First-principles data

B(NMe2)3 adsorbed on α-cristobalite SiO2(101) with 4.9 single silanols per nm², undissociated, 0.61 molecules/nm² by RPBE-D3//r2SCAN+rVV10 (remark: the same calculation in r2SCAN+rVV10 missed its lab check) => adsorption energy E_ads (negative = exothermic) -0.71 eV